{"compound": "chalcopyrite ZnSnP2", "space_group": "I-42d, No. 122", "system": "temperature: 300, bands: hse06, doping: 20", "method": "Boltzmann transport at a constant relaxation time (r²SCAN's bands fitted to HSE06's, with spin-orbit coupling)", "Seebeck coefficient at 300 K and an electron concentration of 10²⁰ cm⁻³ in the constant relaxation time approximation [uV/K]": -131, "n-type conductivity mass at 300 K and a doping level of 10²⁰ cm⁻³ [m_0]": 0.25, "Fermi surface complexity factor at 300 K for an electron concentration of 10²⁰ cm⁻³": 9.2, "doping-optimized n-type power factor at 300 K for a 10 fs scattering time [μW/(cm K²)]": 24.4, "n-type PF_max (best axis, 300 K, τ = 10 fs) [μW/(cm K²)]": 26.4, "ratio of the maximum n-type power factor along the best axis to the worst-axis power factor at the same carrier concentration and 300 K": 1.2}